Computed values

Q: What does r2SCAN give for tetragonal NbNiSi(100) surface in P4/nmm, tetragonal (7.1 Å slab)?
A: The calculated band gap is 0.00 eV.

Q: What does r2SCAN give for a neutral As-on-Ga antisite (site 5 of 5) in monoclinic Ga<sub>5</sub>AlN<sub>5</sub>As in Cm, monoclinic (supercell size: 36 atoms)?
A: The mean outward NN displacement Δr around the defect is 0.197 Å and the largest host-atom relaxation distance is 0.857 Å.